Simulation summary

Within r²SCAN+rVV10, a shorted capacitor of wurtzite Al0.67Sc0.33N (0001) between Mo(110) electrodes (8 cation planes thick, ordered alloy with zigzag chains of the rarer cation, bcc Mo strained to fit the film, abrupt single-domain model, with W in place of the metal of the electrode's first plane at its top interface, polarized away from the top interface, at the interface that the polarization points away from) (remark: not checked against measurements) is found to have an areal density of contacts from the film's Sc to the electrode's W of 15.7 per nm², a shortest length of contacts from the film's Sc to the electrode's W of 2.71 Å and a mean length of contacts from the film's Sc to the electrode's W of 3.31 Å.